DFT results

DFT (PBEsol) predicts that Y5ScSiSe3S2 (#8) has a density of states within about 0.4 eV of the Fermi level of 0.387 states/eV per atom.
HSE06 hybrid DFT gives a (10-10)-oriented SrPb2Te3 surface (#164) (film thickness 11.9 Å) a computed smallest direct gap of 1.287 eV.
r2SCAN+D3(BJ)-ATM gives the neutral P vacancy (site 4 of 4) in In6P4AsSb (#5) (36 atoms per supercell) (remark: doubtful: the moment doesn't fit the electron count, so bands are partly filled on this k-mesh) a computed gap between filled and empty levels of 0.000 eV.
rVV10 gives Br on the S site in 2H-niobium disulfide (dopant: Br, 2.78%) (remark: doubtful: the cells may differ in a second way, such as a distortion that only some of them made, so their differences needn't come from the stated change) a density of states within about 0.4 eV of the Fermi level of 0.688 states/eV per atom.
HSE06 hybrid DFT gives a (010)-oriented Ba2GeO2S2 surface (#11) (film thickness 6.1 Å) an ionization energy of 6.09 eV.
WC predicts that the (11-20) surface of LaScP2 (R-3m) (11.9 Å film) has a density of states within about 0.2 eV of the Fermi level of 0.258 states/eV per atom.
r2SCAN+D3(BJ) gives a 2D slab of SbSe2 (#166) (1 ML) a computed band gap of 0.00 eV.
PBEsol+DMFT predicts that MnRhIrSi (#216) has a largest lasting moment of a d shell in the paramagnet of 3.795 μB and a largest instantaneous moment of a d shell of 3.915 μB.
MS-PBEl gives Os3O6Br5Cl (#42) a computed band gap of 0.00 eV.
r2SCAN+rVV10 predicts that the (110) surface of Nb2RhCo (P4/mmm) (4.0 Å film) has a density of states within about 0.2 eV of the Fermi level of 1.411 states/eV per atom.
r2SCAN+rVV10 predicts that Co substituting for Mg in MgCN2 (R-3m) (1 in 16) has a computed widest gap near the Fermi level of 1.746 eV and a computed gap between filled and empty levels of 1.746 eV.
SevenNet-0 (machine-learned potential) predicts that TiRuCoAl (#216) has a bulk modulus of 209 GPa.
HISS predicts that RhCo (P-3m1) has a computed band gap of 0.00 eV.
r2SCAN+SOC gives SrAu11Cu (#2) (remark: doubtful) a density of states within about 0.4 eV of the Fermi level of 0.252 states/eV per atom.
DFT-LDA gives a 2D slab of ordered WSe0.5Te1.5 (#26) (1 ML) (remark: doubtful) an ionization energy of 4.77 eV.
r2SCAN+SOC predicts that ordered In0.25Al0.75Sb0.75As0.25 (#1) (remark: doubtful: it includes the strain energy of another functional's geometry) has a formation energy of -0.31 eV/atom.